DFT-r2SCAN gives orthorhombic Al4AgRhY2 [No. 38] a maximum ρλ over the transport axes of 38.0 ×10⁻¹⁶ Ω m².
DFT-r2SCAN gives Y3Ge2S [Immm] a maximum ρλ over the transport axes of 33.1 ×10⁻¹⁶ Ω m².
DFT-r2SCAN predicts that tetragonal RhSrC2 [No. 76] has a maximum ρλ over the transport axes of 36.4 ×10⁻¹⁶ Ω m².
r2SCAN+rVV10 predicts that monoclinic PtCuTe4 [No. 10] has a maximum ρλ over the transport axes of 32.6 ×10⁻¹⁶ Ω m².
DFT-r2SCAN predicts that monoclinic AuAg3La6 [No. 11] has a maximum ρλ over the transport axes of 43.4 ×10⁻¹⁶ Ω m².
DFT-r2SCAN predicts that Lu5Sn3 [P63/mcm] has a maximum ρλ over the transport axes of 44.1 ×10⁻¹⁶ Ω m².
r2SCAN+rVV10 predicts that monoclinic BiSrSb [No. 11] has a maximum ρλ over the transport axes of 286 ×10⁻¹⁶ Ω m².
DFT-r2SCAN predicts that tetragonal Sn2GaMgSr [No. 119] has a maximum ρλ over the transport axes of 29.6 ×10⁻¹⁶ Ω m².